B2 TiNi: theory against experiment

Young's modulus: calculated: revTPSS 96.7 GPa; DFT (LDA) 70.8 GPa; AM05 85.8 GPa; PBE+D3 87.9 GPa; DFT (PBEsol) 85.2 GPa; DFT (PBE) 84.6 GPa; PET-OMAD-S (machine-learned potential) 85.2 GPa; r2SCAN+D3 99 GPa; vdW-DF2 63 GPa; DFT (r2SCAN) 97.1 GPa; hybrid DFT (HSE06) 210 GPa; RPBE 85.4 GPa; revPBE 85.2 GPa; optB88-vdW 69.8 GPa | lab: 83 GPa (austenite, approximate)
Band gap: calculated: r2SCAN+rVV10 0.00 eV; GW (G0W0 from PBEsol) 0.00 eV; hybrid DFT (HSE06) 0.00 eV; DFT (PBE) 0.00 eV; vdW-DF-cx 0.00 eV; DFT (r2SCAN) 0.00 eV; mBEEF 0.00 eV; LDA+SOC 0.00 eV; r2SCAN-L 0.00 eV; DFT (LDA) 0.00 eV; SCAN 0.00 eV; RPBE 0.00 eV; DFT (PBEsol) 0.00 eV; LDA (VWN) 0.00 eV | lab: 0 eV (austenite, metallic, no gap)
C11: calculated: vdW-DF-cx 190 GPa; DFT (LDA) 201 GPa; r2SCAN0 245 GPa; optB88-vdW 180 GPa; DFT (PBEsol) 191.3 GPa; MACE-MPA-0 (machine-learned potential) 146.7 GPa; DFT (r2SCAN) 204 GPa; revPBE+D3 195 GPa; MEAM (force field) 186.8 GPa; EAM (force field) 145.8 GPa; DFT (PBE) 180 GPa; hybrid DFT (HSE06) 222 GPa; RPBE 170 GPa; revTPSS 203 GPa | lab: 180 GPa (B2)